Calculated properties

compound; space group; system; theory; remark; result; experiment
beta-Ge3N4; P63/m; (0001) surface, 6.2 Å film; HSE06+D3(BJ); -; E_vac − E_CBM 4.8 eV; -
C49 HfSi₂; -; (001)-oriented surface, 7.3 Å thick film; PBE; -; WF 4.1 eV; HfSi2 (Cmcm): work function 4.51 eV (298 K)
TiSb₂; #140; (101)-oriented surface, 4.4 Å thick film; PBE; -; surface energy σ 0.9 J/m2; -
NaYAgIn; -; (110)-oriented film, thickness of about 8 Å, with substitution of the outermost In by Cd; r²SCAN; -; near-Fermi-level density of states (DOS, window half-width ≈ 0.2 eV) 0.719 states/eV per atom; -
In₂S₂Se; #5; -; PBE; -; enthalpy of formation -0.5 eV atom⁻¹; -
Al₄PAs₃; #160; biaxial ε∥ = +3% in (0001) ∥ {111}_cubic; PBE0@PBE; -; "theoretical largest energy gap near the Fermi level 2.533 eV; theoretical energy gap between occupied and unoccupied states 2.533 eV"; -
Ge₂Si; #156; V_Si× (site 2 of 2), 24-atom simulation cell; r²SCAN; doubtful; "net μ_spin per cell 0.110 μB; highest spin moment of any atom 0.019 μB"; -
TiPtSi; #62; As_Si, dopant: As, 12.5%; PBEsol; -; theoretical energy gap between occupied and unoccupied states 0.000 eV; -
Li₃Cl₂I; #139; -; MACE-MPA-0 (machine-learned potential); -; atomic volume 21 Å³/atom; -
AuCuSn₂; #156; -; PBEsol; -; near-Fermi-level density of states (DOS, window half-width ≈ 0.4 eV) 0.329 states/eV per atom; -
RbF; -; (001) film, about 11 Å thick; PBE+D3; -; ionization potential (IP) 5.5 eV; -
YbTe; Fm-3m; (001) surface, 6.2 Å film; r²SCAN; -; surface energy σ 0.4 J/m2; -